{"formula": "K3OCl", "sg": "Pnma", "xc": "HSE06", "calculated smallest valence-to-conduction band separation at the same k-point [eV]": 2.37}